Calculated properties

[SevenNet-0 (machine-learned potential)] CuAgMoTe4 (P222, #16) (remark: doubtful: it includes the strain energy of another functional's geometry): energy of mixing from Cu2MoTe4 and Ag2MoTe4 in the P-42m structure = -2.177 meV/atom
[LDA] CuAg3Mo2Te8 (F222, #22) (remark: doubtful: it includes the strain energy of another functional's geometry): energy of mixing from Cu2MoTe4 and Ag2MoTe4 in the P-42m structure = 0.397 meV/atom